Calculated properties

## La$_{4}$Pd$_{2}$Cu$_{5}$ (P2/m)
r2SCAN meta-GGA results
nearest neighbours (Cu–Cu): 2.37 Å
nearest neighbours (Pd–Cu): 2.54 Å
nearest neighbours (La–Cu): 2.95 Å
nearest neighbours (La–Pd): 3.00 Å

## Fe$_{3}$Ni$_{4}$Zn (Pmmm)
r2SCAN meta-GGA results
nearest neighbours (Fe–Ni): 2.47 Å
nearest neighbours (Ni–Zn): 2.51 Å

## MnF$_{2}$ (manganese difluoride) (Pa$\bar{3}$)
r²SCAN+U results
nearest neighbours (Mn–F): 2.14 Å

## Na$_{3}$Ag$_{2}$IrO$_{6}$ (C2/m)
r2SCAN meta-GGA results
nearest neighbours (Ir–O): 1.94 Å
nearest neighbours (Na–O): 2.27 Å
nearest neighbours (Ag–O): 2.28 Å

## Ba$_{3}$AmRu$_{2}$O$_{9}$ (P6$_{3}$/mmc)
r2SCAN meta-GGA results
nearest neighbours (Ru–O): 1.94 Å
nearest neighbours (Am–O): 2.23 Å
nearest neighbours (Ba–O): 2.83 Å

## YIr$_{2}$GeSi (P4/nmm)
r2SCAN meta-GGA results
nearest neighbours (Ir–Si): 2.33 Å
nearest neighbours (Ir–Ge): 2.48 Å
nearest neighbours (Y–Ir): 3.13 Å

## Cs2AuF6 (I4/mmm)
r2SCAN meta-GGA results
nearest neighbours (Au–F): 1.92 Å
nearest neighbours (Cs–F): 3.19 Å

## BaAgAuZn$_{2}$ (Imm2)
r2SCAN meta-GGA results
nearest neighbours (Ag–Zn): 2.60 Å
nearest neighbours (Au–Zn): 2.63 Å
nearest neighbours (Zn–Zn): 2.68 Å
nearest neighbours (Ba–Au): 3.44 Å